Simulation summary

Formula, Case, Functional, Remark, Result
hydroxylated monoclinic ZrO2(-111) with 4.5 bridging OH nm⁻², "reaction O-H* + Ru(EtCp)2 → O-Ru(EtCp)* + EtCpH (Ru(EtCp)2 = bis(ethylcyclopentadienyl)ruthenium) at a full inhibitor layer of aniline (bound by aniline + OH* → C6H6N* + H2O; 2.3 per nm²), less one molecule per cell,, lateral cell area: 1.33 nm²", HSE06-D3(BJ)//r²SCAN+rVV10, not checked against measurements; an unconfirmed saddle, "TS energy relative to separated reactants 1.11 eV; activation barrier from the adsorbed state 2.56 eV; change in transition-state energy due to the inhibitor (inhibited − uninhibited, most favorable site on each) 0.33 eV"
amorphous Al2O3 with 7.2×10¹⁴ OH/cm², "reaction B2H6 → B2H6* (in which its B-H bond parts), lateral cell area: 1.11 nm²", ωB97M-V//r²SCAN+rVV10, r2SCAN+rVV10 missed its lab check on barriers; one patch of a glass that a learned potential made; the slab has a lower form, TS energy relative to separated reactants -0.02 eV
bare Ru(0001) slab, "reaction Mo(PhEt)2 → C16H19Mo* + H* (by C-H scission; Mo(PhEt)2 = bis(ethylbenzene)molybdenum), lateral cell area: 1.01 nm²", r²SCAN+rVV10, this method missed its lab check on barriers; a structure isn't fully relaxed; crowded by its periodic images, TS energy relative to separated reactants -3.04 eV
methylated a-SiO2 (SiOCH model) with 2.8 Si-CH3 and 1.4 OH per nm², "reaction C-H* + RuO4 → C-(RuO4·H)* at a full inhibitor layer of methanesulfonic acid (bound by MeSO3H + OH* → CH3SO3* + H2O; 0.7 per nm²), lateral cell area: 1.45 nm²", optB88-vdW//r²SCAN+rVV10, not checked against measurements; one patch of a glass that a learned potential made; the slab may have a lower form, "TS energy relative to separated reactants 0.74 eV; activation barrier from the adsorbed state 1.35 eV; change in transition-state energy due to the inhibitor (inhibited − uninhibited, most favorable site on each) 0.06 eV; final-state energy with products adsorbed, relative to reactants at infinite separation -0.59 eV"